Computed values

La2Ni3Ir in No. 166 by r2SCAN meta-GGA -> incompressibility 129 GPa
MnB4 in Pnnm, (101) surface by r2SCAN meta-GGA -> surface formation energy 2.06 J m⁻²
ilmenite-type zinc metagermanate in No. 148 by r2SCANh -> ΔH_f -1.78 eV atom⁻¹
Mg2Ag6Ga in No. 189 by r2SCAN+rVV10 -> net spin moment 0.00 μ_B/atom
Y2CuSi in No. 38 by DFT-LDA -> G-modulus 46 GPa, Young's modulus E 117 GPa
BaCaGdNbO6 in No. 16 by r2SCAN meta-GGA (remark: the magnetic order is undecided) -> max. atomic moment 6.83 μ_B, μ_0M_s 0.56 T, energy of the lowest non-ferromagnetic order relative to the ferromagnetic state 0.0 meV per magnetic atom
RhI3 in C2/m, (001) surface by r2SCAN+rVV10 -> surface formation energy 0.13 J m⁻²
RhIn3 in P42/mnm by r2SCAN meta-GGA -> atomic volume 22.2 Å³ per atom
MgCuAs(101) surface in No. 62 by r2SCAN+rVV10 -> surface formation energy 0.97 J m⁻²
wurtzite lithium chloride(21-30) surface by r2SCAN+rVV10 -> surface formation energy 0.34 J m⁻²
AgZn2InPo4(001) surface in No. 121 by r2SCAN meta-GGA (remark: on (001), next to Po and Zn) -> dissociative adsorption barrier of gas-phase H2 (r2SCAN) 1.426 eV, energy of dissociatively adsorbed H2 with adjacent fragments, using the r²SCAN functional 1.05 eV, r2SCAN TS energy for H2 dissociation relative to the gas-phase molecule and clean surface 1.43 eV
ZrNi4Pd(111) surface in No. 216 by r2SCAN meta-GGA (remark: on the Pd side of (111), with the saddle 0.32 eV below the gas) -> dissociative adsorption barrier of gas-phase H2O (r2SCAN) 0.00 eV